First-principles data

We ran r2SCAN ΔSCF on an O atom (of a hydroxyl; neighbours Ga at 1.95 Å (which has 4 O), Zn at 2.07 Å (5 O), Zn at 2.36 Å (5 O); H at 0.968 Å; 0.97 Å from the defect) at interstitial H (charge +1; as a hydroxyl; nearest metals Ga at 2.3 Å, Zn at 2.6 Å, Zn at 2.9 Å, Zn at 3.6 Å and Zn at 3.6 Å) in amorphous InGaZnO4 of low density (5.53 g/cm³) (remark: a learned potential made the glass; includes a lasting rearrangement of the glass; without the cell's charged background, about 0.2 eV higher per unit of positive charge) and found that its O 1s binding energy relative to the average for oxygen in the defect-free film is 1.85 eV.